| Compound | System | Functional | Remark | Magnitude of the in-plane cation off-centering relative to the anions at the slab center [Å] | Unsigned cation–anion polar displacement along the film normal at mid-thickness [Å] |
|---|---|---|---|---|---|
| vacuum-separated ZrO2 (110) slab containing 6 cation planes and constructed from the tetragonal structure (space group P42/nmc) | pristine surface, indexed using lattice parameters 3.6, 3.6 and 5.2 Å | r²SCAN+rVV10 | not checked against measurements; it may have no barrier to the lower form; only metastable | 0.023 | 0.000 |
| free-standing (010) slab of monoclinic (P21/c) HfO2 with 6 cation layers | bare slab subjected to a biaxial strain of +3% | r²SCAN+rVV10 | not checked against measurements | 0.104 | 0.000 |